Simulation summary

At the r²SCAN level, Mg5PdAg6 (No. 71) shows a free-carrier plasma frequency of 6.69 eV, a root mean square (RMS) electron velocity on the Fermi surface of 10.3 ×10⁵ m/s, a ρ·λ of 12.0 ×10⁻¹⁶ Ω m², a lowest plasma frequency ω_p of 6.26 eV, a largest principal plasma frequency of 7.39 eV and a ρλ product along the best axis of 10.1 ×10⁻¹⁶ Ω m². At the r²SCAN level, Rh2CrSi (No. 139) shows a free-carrier plasma frequency of 2.64 eV, a root mean square (RMS) electron velocity on the Fermi surface of 3.00 ×10⁵ m/s, a ρ·λ of 23.9 ×10⁻¹⁶ Ω m², a lowest plasma frequency ω_p of 2.15 eV, a largest principal plasma frequency of 3.41 eV and a ρλ product along the best axis of 17.0 ×10⁻¹⁶ Ω m². According to r²SCAN, In2Sn (No. 12) has a free-carrier plasma frequency of 7.45 eV, a root mean square (RMS) electron velocity on the Fermi surface of 11.7 ×10⁵ m/s, a ρ·λ of 11.0 ×10⁻¹⁶ Ω m², a lowest plasma frequency ω_p of 6.46 eV, a largest principal plasma frequency of 8.50 eV and a ρλ product along the best axis of 8.81 ×10⁻¹⁶ Ω m². According to r²SCAN, Ag9ZnAl2 (No. 123) has a free-carrier plasma frequency of 7.53 eV, a root mean square (RMS) electron velocity on the Fermi surface of 11.2 ×10⁵ m/s, a ρ·λ of 10.2 ×10⁻¹⁶ Ω m², a lowest plasma frequency ω_p of 7.10 eV, a largest principal plasma frequency of 7.74 eV and a ρλ product along the best axis of 9.62 ×10⁻¹⁶ Ω m². At the r²SCAN level, MgAg2Au2Ga (No. 26) shows a free-carrier plasma frequency of 6.32 eV, a root mean square (RMS) electron velocity on the Fermi surface of 9.93 ×10⁵ m/s, a ρ·λ of 13.0 ×10⁻¹⁶ Ω m², a lowest plasma frequency ω_p of 5.72 eV, a largest principal plasma frequency of 7.34 eV and a ρλ product along the best axis of 9.97 ×10⁻¹⁶ Ω m². According to r²SCAN, Pt2Ga (No. 62) has a free-carrier plasma frequency of 4.09 eV, a root mean square (RMS) electron velocity on the Fermi surface of 5.03 ×10⁵ m/s, a ρ·λ of 16.3 ×10⁻¹⁶ Ω m², a lowest plasma frequency ω_p of 3.02 eV, a largest principal plasma frequency of 4.80 eV and a ρλ product along the best axis of 13.5 ×10⁻¹⁶ Ω m². According to r²SCAN, NaPd4P2 (No. 65) has a free-carrier plasma frequency of 4.16 eV, a root mean square (RMS) electron velocity on the Fermi surface of 5.52 ×10⁵ m/s, a ρ·λ of 16.9 ×10⁻¹⁶ Ω m², a lowest plasma frequency ω_p of 3.69 eV, a largest principal plasma frequency of 4.66 eV and a ρλ product along the best axis of 13.9 ×10⁻¹⁶ Ω m². At the r²SCAN level, CaIrIn (No. 189) shows a free-carrier plasma frequency of 3.78 eV, a root mean square (RMS) electron velocity on the Fermi surface of 5.53 ×10⁵ m/s, a ρ·λ of 20.3 ×10⁻¹⁶ Ω m², a lowest plasma frequency ω_p of 3.38 eV, a largest principal plasma frequency of 3.96 eV and a ρλ product along the best axis of 19.6 ×10⁻¹⁶ Ω m². At the r²SCAN level, Sr3LaIr8 (No. 160) shows a free-carrier plasma frequency of 3.22 eV, a root mean square (RMS) electron velocity on the Fermi surface of 3.31 ×10⁵ m/s, a ρ·λ of 18.3 ×10⁻¹⁶ Ω m², a lowest plasma frequency ω_p of 3.02 eV, a largest principal plasma frequency of 3.31 eV and a ρλ product along the best axis of 17.7 ×10⁻¹⁶ Ω m². According to r2SCAN+U, RbNi2F6 (No. 227) has a free-carrier plasma frequency of 1.66 eV, a root mean square (RMS) electron velocity on the Fermi surface of 2.96 ×10⁵ m/s, a ρ·λ of 58.7 ×10⁻¹⁶ Ω m² and a current spin polarisation P of 100 %. At the r²SCAN level, CaMg3Ag2 (No. 194) shows a free-carrier plasma frequency of 5.84 eV, a root mean square (RMS) electron velocity on the Fermi surface of 8.69 ×10⁵ m/s, a ρ·λ of 13.0 ×10⁻¹⁶ Ω m², a lowest plasma frequency ω_p of 5.47 eV, a largest principal plasma frequency of 6.02 eV and a ρλ product along the best axis of 12.2 ×10⁻¹⁶ Ω m². At the r²SCAN level, Co3NiSi8 (No. 221) shows a free-carrier plasma frequency of 6.04 eV, a root mean square (RMS) electron velocity on the Fermi surface of 8.60 ×10⁵ m/s and a ρ·λ of 12.1 ×10⁻¹⁶ Ω m². According to r²SCAN, YVFe11 (No. 44) has a free-carrier plasma frequency of 3.23 eV, a root mean square (RMS) electron velocity on the Fermi surface of 3.56 ×10⁵ m/s, a ρ·λ of 19.9 ×10⁻¹⁶ Ω m², a lowest plasma frequency ω_p of 2.89 eV, a largest principal plasma frequency of 3.53 eV and a ρλ product along the best axis of 17.3 ×10⁻¹⁶ Ω m². According to r²SCAN, YSc3Zn2 (No. 26) has a free-carrier plasma frequency of 1.45 eV, a root mean square (RMS) electron velocity on the Fermi surface of 1.97 ×10⁵ m/s, a ρ·λ of 51.1 ×10⁻¹⁶ Ω m², a lowest plasma frequency ω_p of 1.41 eV, a largest principal plasma frequency of 1.52 eV and a ρλ product along the best axis of 45.5 ×10⁻¹⁶ Ω m². At the r²SCAN level, Li2TaVS4 (No. 187) shows a free-carrier plasma frequency of 0.42 eV, a root mean square (RMS) electron velocity on the Fermi surface of 1.13 ×10⁵ m/s, a ρ·λ of 359 ×10⁻¹⁶ Ω m², a lowest plasma frequency ω_p of 0.24 eV, a largest principal plasma frequency of 0.48 eV and a ρλ product along the best axis of 271 ×10⁻¹⁶ Ω m². According to r²SCAN, YPt3Al9 (R32) has a free-carrier plasma frequency of 3.33 eV, a root mean square (RMS) electron velocity on the Fermi surface of 7.36 ×10⁵ m/s, a ρ·λ of 33.8 ×10⁻¹⁶ Ω m², a lowest plasma frequency ω_p of 2.76 eV, a largest principal plasma frequency of 3.58 eV and a ρλ product along the best axis of 29.4 ×10⁻¹⁶ Ω m².